Task: estimate the r2SCAN+rVV10 result for Rh(111) on KBr(001) (rock salt structure).
Answer: metal–substrate distance 2.83 Å

Task: estimate the r2SCAN+rVV10 result for V(110) on YF3(001) (β-YF3 structure).
Answer: metal–substrate distance 1.98 Å

Q: What does r2SCAN+rVV10 give for Cr(110) on ZnGa2O4(001) (spinel structure)?
A: The metal–substrate distance is 1.27 Å.

Task: estimate the r2SCAN+rVV10 result for a film of Cu(111) on LaScO3(010).
Answer: metal–substrate distance 1.78 Å

Task: estimate the r2SCAN+rVV10 result for a film of Sn(100) on SrO-terminated SrTiO3(001).
Answer: metal–substrate distance 2.80 Å

Q: What does r2SCAN+rVV10 give for a film of Ag(111) on baddeleyite-type ZrO2(111)?
A: The metal–substrate distance is 2.20 Å.

Task: estimate the r2SCAN+rVV10 result for a film of Au(111) on CaO(110).
Answer: metal–substrate distance 2.49 Å

Task: estimate the r2SCAN+rVV10 result for a film of Cd(0001) on YF3(111).
Answer: metal–substrate distance 2.37 Å

Task: estimate the r2SCAN+rVV10 result for a film of Os(0001) on LaOCl(001).
Answer: metal–substrate distance 2.49 Å

Task: estimate the r2SCAN+rVV10 result for In(101) on TiO2(101) (anatase structure).
Answer: metal–substrate distance 2.49 Å

Task: estimate the r2SCAN+rVV10 result for a film of Ir(111) on Al2SiO5(101).
Answer: metal–substrate distance 1.92 Å

Task: estimate the r2SCAN+rVV10 result for a film of Na(110) on polar orthorhombic hafnia-type HfO2(210).
Answer: metal–substrate distance 1.73 Å

Q: What does r2SCAN+rVV10 give for Co(0001) on KCl(001) (rock salt structure)?
A: The metal–substrate distance is 2.78 Å.

Q: What does r2SCAN+rVV10 give for a film of Ti(0001) on ZrO2-terminated BaZrO3(001)?
A: The metal–substrate distance is 1.38 Å.

Q: What does r2SCAN+rVV10 give for a film of Ni(111) on CaF2(111)?
A: The metal–substrate distance is 2.24 Å.

Task: estimate the r2SCAN+rVV10 result for a film of Au(111) on polar orthorhombic hafnia-type HfO2(100).
Answer: metal–substrate distance 2.32 Å

Task: estimate the r2SCAN+rVV10 result for a film of Mo(110) on quartz-type SiO2(0001).
Answer: metal–substrate distance 3.07 Å

Task: estimate the r2SCAN+rVV10 result for a film of Cu(001) on BaSO4(001).
Answer: metal–substrate distance 2.13 Å

Q: What does r2SCAN+rVV10 give for a film of Au(111) on Hf-terminated SrHfO3(010)?
A: The metal–substrate distance is 2.39 Å.

Task: estimate the r2SCAN+rVV10 result for a film of Ag(111) on bixbyite-type In2O3(110).
Answer: metal–substrate distance 2.20 Å

Q: What does r2SCAN+rVV10 give for a film of Ir(001) on ZnO(10−10)?
A: The metal–substrate distance is 2.05 Å.

Task: estimate the r2SCAN+rVV10 result for a film of Ir(111) on YOF(0001).
Answer: metal–substrate distance 2.43 Å

Q: What does r2SCAN+rVV10 give for a film of Ru(0001) on polar orthorhombic hafnia-type ZrO2(210)?
A: The metal–substrate distance is 1.80 Å.

Task: estimate the r2SCAN+rVV10 result for a film of TiN(001) on polar orthorhombic hafnia-type ZrO2(110).
Answer: metal–substrate distance 2.04 Å